a mean-field microkinetic model on r²SCAN+rVV10//rev-vdW-DF2 (worse than guessing on published processes) predicts that thermal ALD of NiAl on Al-terminated NiAl(100) from Ni(iPr-dad)2, then AlCl3, then H2 (doses: 10 Pa for 2 s then 100 Pa for 10 s then 100 Pa for 10 s, with 5 s purges, iPr-dad: 1,4-diisopropyl-1,4-diazabutadiene) (remark: this model missed its lab check; the model has no sink for the precursor's carbon, so any that stays limits growth; no growth of NiAl, with solid AlN favoured; that may be false, as this functional puts deposition too far uphill) has a net Al growth per cycle at 300 °C of 0.00 atoms/nm², a net Ni growth per cycle at 300 °C of 0.00 atoms/nm², a net Al growth per cycle at 400 °C of 0.00 atoms/nm² and a net Ni growth per cycle at 400 °C of 0.00 atoms/nm². hybrid DFT (HSE06) gives Sn replacing Y (Sn_Y) in cubic yttrium sesquioxide (charge 0, spin 1/2, on the Y site with 6 O at a mean 2.28 Å, about S6 symmetry, nucleus: Sn with 6 O at 2.27 to 2.28 Å, part of the defect and with the most spin) (remark: this charge is never the stable one; the isotropic part lacks core polarization) a smallest-magnitude ¹¹⁹Sn A-tensor principal component of -23358 MHz, an intermediate-magnitude principal value of the ¹¹⁹Sn hyperfine tensor of -23358 MHz and an A(¹¹⁹Sn) principal value (largest in magnitude) of -23381 MHz.